At the r2SCAN-L level, AlB2P2As (space group I-4m2) (-1% biaxial strain in the (001) plane) shows an energy relative to the unstrained structure of 2.460 meV atom⁻¹ and a mean in-plane stress σ_∥ (positive = tensile) of -2.520 GPa.

According to PET-OMAD-S+D3(BJ) (machine-learned potential), trigonal Al₂Mg₂Te₄Se (space group P3̄m1) (ε = +1% along [11̄00], all other strain components zero) has an energy relative to the unstrained structure of 0.567 meV atom⁻¹ and a uniaxial tensile stress (negative in compression) of 0.694 GPa.

At the LDA level, ScInAlN3 (space group P3m1) (-0.75% uniaxial strain along [1-100]) shows an energy relative to the unstrained structure of 0.682 meV atom⁻¹ and a uniaxial tensile stress (negative in compression) of -2.795 GPa.

At the TM level, orthorhombic Al₂B₃N₅ (space group Imm2) (-2% (001) biaxial strain) shows an energy relative to the unstrained structure of 10.74 meV atom⁻¹ and a mean in-plane stress σ_∥ (positive = tensile) of -11.36 GPa.

At the vdW-DF level, monoclinic ZrHf₂S₆ (space group Cm) (under uniaxial strain of +2% in the [100] direction) shows an energy relative to the unstrained structure of 2.550 meV atom⁻¹ and a uniaxial tensile stress (negative in compression) of 1.766 GPa.

According to MACE-MPA-0 (machine-learned potential), Zn2SnSiN4 (space group I-4) (-2% biaxial strain in the (001) plane) has an energy relative to the unstrained structure of 5.829 meV atom⁻¹ and a mean in-plane stress σ_∥ (positive = tensile) of -3.859 GPa.

According to MACE-MPA-0+D3(BJ) (machine-learned potential), Sr2TeBr2 (space group R-3m) (+2.25% uniaxial strain along [0001]) has an energy relative to the unstrained structure of 0.417 meV atom⁻¹ and a uniaxial tensile stress (negative in compression) of 0.152 GPa.

According to GGA-PBEsol, Al3GaSb2Bi2 (space group Fmm2) (-2% uniaxial strain along [010]) has an energy relative to the unstrained structure of 2.764 meV atom⁻¹ and a uniaxial tensile stress (negative in compression) of -1.469 GPa.